DFT results

| Crystal | Space group | System | Method | Calculated electronic band gap [eV] |
|---|---|---|---|---|
| Hg₃Sb₂AsP₃ | P31m, trigonal | - | vdW-DF2 | 0.6 |
| Ga₂Sc | Cmcm, orthorhombic | - | r²SCAN+D3(BJ) | 0.0 |
| GaKSe₂ | C2/c, monoclinic | - | HSE06 | 3.4 |
| CuSr₂ | Fm3̄m, cubic | - | PBEsol | 0.0 |
| KYLuF7 | Amm2 | - | DD-PBE0 | 12.0 |
| Ga₂NSb | Pmc2₁, orthorhombic | +2.4% uniaxial strain along [100] | PBEsol | 0.0 |
| Al₅GaSb₆ | P3m1, trigonal | - | optB86b-vdW | 0.6 |
| SbSe₂ | C2/m, monoclinic | - | B3LYP+SOC | 1.5 |